Calculated properties

Formula & Method & Excess volume [Å] & Specific resistance [fΩ m²] \\
\hline
a Σ19(116) grain boundary in Mo with O for its roomy atom & DFT (r2SCAN) & 0.919 & 1.053 \\
Ru GB (112̄3) with interstitial impurities (S at site 1, O at site 2) & DFT (r2SCAN) & 0.832 & 0.852 \\
Ru GB (101̄4) with interstitial impurities (O at site 1, N at site 3) & DFT (r2SCAN) & 0.558 & 0.792 \\
Σ9(114) CSL boundary in W with Cl inserted interstitially at site 1 & DFT (r2SCAN) & 0.885 & 1.685 \\
P-segregated Σ5(210) boundary in Co (interstitial position 1) & DFT (r2SCAN) & 0.734 & 1.116 \\
Σ9(114) Cu grain boundary with the atom at the expanded site removed & DFT (r2SCAN) & 0.723 & 0.29 \\
Σ3 twist (110) copper grain boundary with O substituting for Cu at the site of small atomic volume & DFT (r2SCAN) & 0.528 & 0.601 \\
(213̄0) grain boundary in Ru with interstitial O at site 2 & DFT (r2SCAN) & 0.423 & 0.779 \\